When P on Si's site next to a vacancy of Si in 4H-SiC (P63mc) (4H polytype, charge 0, spin 3/2, on the hexagonal site of Si and the quasi-cubic site of Si, about Cs symmetry, nucleus: Si with 4 C at 1.84 to 1.91 Å, 1.84 Å from the atom with the most spin, mean of 2 alike) is calculated with HSE06 (remark: the isotropic part lacks core polarization), the isotropic HFCC of ²⁹Si is 10.2 MHz and the axial spin-dipolar term b of the ²⁹Si A-tensor (A∥ = a_iso + 2b) is -0.25 MHz.

We ran PBEsol on HSE06 geometries on the Mnᵢ–B_Si center in elemental silicon (charge +1, spin 5/2, about C3v symmetry, nucleus: Si with 1 B at 2.18 Å, 3 Si at 2.37 to 2.48 Å and 1 Mn at 2.60 Å, 2.6 Å from the atom with the most spin, mean of 3 alike) (remark: the isotropic part lacks core polarization) and found that its isotropic HFCC of ²⁹Si is -1.72 MHz and its axial spin-dipolar term b of the ²⁹Si A-tensor (A∥ = a_iso + 2b) is -1.72 MHz.

When the Hᵢ–B_Ge center in zinc blende SiGe (F-43m) (an ordered alloy, charge -1, spin 1/2, about C3v symmetry, nucleus: Si with 4 Ge at 2.40 to 2.41 Å, 6.79 Å from the atom with the most spin, mean of 3 alike) is calculated with PBEsol on HSE06 geometries (remark: this charge is never the stable one; probably depends on the cell's size; rough, as it's sensitive to the k-mesh; the isotropic part lacks core polarization), the isotropic HFCC of ²⁹Si is -10.5 MHz and the axial spin-dipolar term b of the ²⁹Si A-tensor (A∥ = a_iso + 2b) is -0.05 MHz.

When As on N's site in beta-Si3N4 (P63/m) (charge -3, spin 1/2, on the N site with 3 Si at a mean 1.74 Å, about C1 symmetry, nucleus: Si with 4 N at 1.75 to 1.79 Å, 2.63 Å from the atom with the most spin) is calculated with DD-PBE0 on HSE06 geometries (remark: this charge is never the stable one; the isotropic part lacks core polarization), the isotropic HFCC of ²⁹Si is -20.3 MHz and the axial spin-dipolar term b of the ²⁹Si A-tensor (A∥ = a_iso + 2b) is -2.96 MHz.